First-principles data

Compound  System  Method  Remark  Result
otherwise H-covered 4H-SiC(0001)  reaction C2H2(g) → C2H2* (addition to dangling bonds; one C atom bonds to the bare site) at a bare Si atom, adjacent Si-H group, surface supercell of 0.98 nm²  RPBE//r2SCAN+rVV10  r2SCAN+rVV10 missed its lab check on barriers  activation barrier (from the adsorbed state) 0.20 eV; transition-state energy (relative to the separated reactants) 0.28 eV; reverse barrier 0.87 eV; overall barrier (largest rise from any state to a later one) 0.28 eV
Si(111) with one Cl bonded to every outermost Si atom  etch step Cl(g) → Cl (on the site's own Si), with the surface's Si-Si and Si-Si (the named bond) parted (the first reaction of Cl• near the Si-Si back bond of (*Si)2SiCl2; once the site has reacted with 1 Cl2), 1.15 nm² supercell  r2SCAN+rVV10  this method missed its lab check on barriers; an adsorbed atom starts beneath the surface; another bond may react more easily; includes the strain of a crowded layer; semilocal DFT tends to lower or remove radicals' barriers  activation barrier (from the adsorbed state) 0.28 eV
Mo(110) with 0.9×10¹⁴ F/cm² on its terrace  etch step *MoF + *F → MoF2(g) (the Mo is an adatom, and takes F from the terrace), 1.12 nm² supercell  r2SCAN+rVV10  not checked against measurements; a higher saddle may lie on the way  activation barrier 0.67 eV; reverse barrier (from the adsorbed products) 0.24 eV
dimerized Ge(100)-(2×1) with one terminal Ge-H bond per dimer atom  etch step (*Ge)2(*GeH)GeH + HF(g) + HF(g) → (*Ge)2(*GeH)GeF + HF(g) + H2(g) (HF replacing H, with a second HF as the proton's relay), cell area 1.28 nm²  rev-vdW-DF2//r2SCAN+rVV10  r2SCAN+rVV10 missed its lab check on barriers  activation barrier (from the adsorbed state) 0.94 eV; transition-state energy (relative to the separated reactants) 0.39 eV; reverse barrier (from the adsorbed products) 1.36 eV
amorphous SiOCN (hydrogen content 11 at.%, cell composition Si40O40N18C10H14)  reaction Si-N + NH3 → Si-NH2 + H-N of one molecule with one Si-N bond, mean value for 3 representative bonds  rev-vdW-DF2 on r2SCAN+rVV10 geometries  barely checked against measurements; the glass is a bond-switching model; probably about 0.2 eV too low, to judge by coupled cluster on molecules; at some sites the attacked bond doesn't fully break; at some sites a higher saddle may lie on the way; at some sites it includes the molecule's move from another atom, where it may react more easily  activation barrier (from the molecule's lowest state beside the bond) 2.57 eV
Cu2O(100) with 5.6 bridging OH per nm² (a model of copper's native oxide), carrying the product of O-H* + Ru(PhEt)(Et-chd) → O-Ru(PhEt)(Et-chd·H)*  reaction Ru(PhEt)(Et-chd·H)* + H2 → Ru(Et-chd·H)(H2)* + PhEt, surface cell area 1.43 nm²  r2SCAN+rVV10  not checked against measurements; a lower path may exist; from a constrained structure, not a true saddle  activation barrier (from the adsorbed state) 0.86 eV; transition-state energy (relative to the separated reactants) 0.76 eV
bare Nb(110) surface  etch step CH3Cl(g) → CH3 (on 3 Nb) + Cl (on 3 Nb) (CH3Cl breaking its C-Cl bond), 1.23 nm² supercell  RPBE//r2SCAN+rVV10  not checked against measurements; a structure isn't fully relaxed  activation barrier (from the adsorbed state) 0.11 eV; transition-state energy (relative to the separated reactants) 0.03 eV; reverse barrier 2.80 eV
a-Al2O3 (7.2 OH/nm²)  reaction Mo(PhEt)2 → Mo(PhEt)* + PhEt (Mo(PhEt)2 = bis(ethylbenzene)molybdenum), surface cell area 2.22 nm²  optB88-vdW//r2SCAN+rVV10  r2SCAN+rVV10 missed its lab check on barriers; a lower path may exist; one patch of a glass that a learned potential made; other bonds change too; the saddle may be that of another motion; the slab has a lower form  activation barrier (from the adsorbed state) 2.16 eV; transition-state energy (relative to the separated reactants) 0.84 eV
Si0.5Ge0.5(100) 2×1 with a single F bonded to each dimer atom  etch step (*Ge)2(*SiF)GeF + F(g) → (*Ge)2GeF2 + *SiF• (F• breaking the Ge-Si dimer bond, from the Ge side), 1.22 nm² supercell  RPBE//r2SCAN+rVV10  r2SCAN+rVV10 missed its lab check on barriers; a barrierless path may exist; its electronic state is in doubt; one random arrangement of the alloy; semilocal DFT tends to lower or remove radicals' barriers  activation barrier (from the start of the path) 0.37 eV; transition-state energy (relative to the separated reactants) -2.59 eV; reverse barrier 0.25 eV
α-cristobalite SiO2(101) with 4.9 single silanols per nm²  reaction O-H* + HfCp2Cl2 → O-Hf(C5H5)2Cl* + HCl (first ligand exchange), 1.63 nm² cell  ωB97M-V//r2SCAN+rVV10  r2SCAN+rVV10 missed its lab check on barriers  activation barrier (from the adsorbed state) 0.50 eV; transition-state energy (relative to the separated reactants) -0.44 eV; reverse barrier (from the adsorbed products) 0.35 eV; overall barrier (largest rise from any state to a later one, desorption included) 0.59 eV
otherwise clean Si(001)-2×1, with one P atom in the nearest like top site that isn't bonded to the site  reaction H* + H* → H2(g) (recombinative desorption) at neighbouring atoms of two dimers in one row (Si-H and Si-H), 2.36 nm² cell  r2SCAN+rVV10  this method missed its lab check on barriers; a bare dimer is flat rather than buckled in some state  activation barrier 2.28 eV; reverse barrier (from the adsorbed products) 0.15 eV
amorphous SiO2 (OH/Si = 1/6, modeled as Si36O75H6)  reaction Si-OH + NH3 → Si-NH2 + H2O of one molecule with one Si-OH bond, one site selected for a low-lying product, d(Si–O) = 1.62 Å, ∠Si–O–H = 114°, attacked Si with 4 O neighbors, leaving O with 1 H and 1 Si  PBE0-D3(BJ) on r2SCAN+rVV10 geometries  barely checked against measurements; the glass is a bond-switching model; other bonds change too; probably about 0.2 eV too low, to judge by coupled cluster on molecules; the highest of 2 saddles; includes the molecule's move from another atom, where it may react more easily  activation barrier (from the molecule's lowest state beside the bond) 1.69 eV
bare Cu(111) surface  reaction BuSH → SH* + C4H9* (BuSH = butanethiol), surface cell area 0.88 nm²  r2SCAN+rVV10  this method missed its lab check on barriers  activation barrier (from the adsorbed state) 0.98 eV; transition-state energy (relative to the separated reactants) -0.16 eV
bare W(110) surface  reaction BuPO3H2 → O2P(OH)Bu* + H* (by O-H scission; BuPO3H2 = butylphosphonic acid), surface cell area 1.13 nm²  rev-vdW-DF2//r2SCAN+rVV10  r2SCAN+rVV10 missed its lab check on barriers  activation barrier (from the adsorbed state) 0.11 eV; transition-state energy (relative to the separated reactants) -1.64 eV
bare rutile TiO2(110)  etch step *OH + *OH → *O + H2O(g) (H2O forming from OH and a neighbouring OH; once the site has reacted with 2 HF), 1.15 nm² cell  HSE06-D3(BJ)//r2SCAN+rVV10  not checked against measurements; sensitive to the slab's thickness; the initial surface may have a lower form  activation barrier 1.45 eV; reverse barrier (from the adsorbed products) 0.90 eV
β-Si3N4(0001) with 6.0 OH and 6.0 NH per nm²  reaction N-H* + hexyne → N-(hexyne·H)* (hexyne = 3-hexyne), 1.50 nm² cell  HSE06-D3(BJ)//r2SCAN+rVV10  r2SCAN+rVV10 missed its lab check on barriers; a higher saddle may lie on the way; an unconfirmed saddle; the slab has a lower form  activation barrier (from the adsorbed state) 3.86 eV; transition-state energy (relative to the separated reactants) 3.19 eV